Simulation summary

full-Heusler Fe2NbAl in Fm-3m; DFT (r2SCAN); density 7.58 g/cm³; energy above competing phases 17 meV/atom; cohesive energy 5.06 eV/atom
Cs2SnI2Br4 in I4/mmm; DFT (r2SCAN); density 4.40 g/cm³; energy above competing phases 7 meV/atom; cohesive energy 2.70 eV/atom
monoclinic sodium hexafluorovanadate(III); r2SCAN+U; density 3.15 g/cm³; energy above competing phases -19 meV/atom [measured: density = 3.09 g/cm³ (cryolite, powder)]
cerium(IV) silicate in I4_1/amd, treated as non-magnetic; DFT (PBE); density 4.94 g/cm³; cohesive energy 6.65 eV/atom
Mn2RhTiO6 in P1; r2SCAN+U; density 5.53 g/cm³
NaLiBe2N2 in Aea2; DFT (r2SCAN); density 1.94 g/cm³; energy above competing phases 23 meV/atom; cohesive energy 4.15 eV/atom
K2PtI4Br2 in I4/mmm; r2SCAN+rVV10; density 4.93 g/cm³; cohesive energy 2.81 eV/atom